Task: estimate the r2SCAN+rVV10//rev-vdW-DF2 result for CH2CCCCH2 adsorption on Ru/Si-terminated CsCl-type RuSi(110) (remark: the same calculation in rev-vdW-DF2 missed its lab check).
Answer: adsorption energy ΔE_ads (exothermic negative) -2.78 eV and ΔE_form (ref. CH4(g) and H2(g)) 7.35 eV

Task: estimate the PBEsol on HSE06 geometries result for Fe on Ti's site in anatase TiO2 (I41/amd) (charge -1, spin 5/2, about D2d symmetry, nucleus: O with 2 Ti at 1.90 to 1.91 Å and 1 Fe at 2.04 Å, 2.04 Å from the atom with the most spin, mean of 2 alike).
Answer: Fermi contact hyperfine coupling a_iso of ¹⁷O -10.0 MHz, anisotropic ¹⁷O hyperfine coupling constant b (A∥ = a + 2b) -2.33 MHz, quadrupolar coupling constant χ of oxygen-17 0.93 MHz and net unpaired spin inside the atomic Voronoi polyhedron 0.132 electrons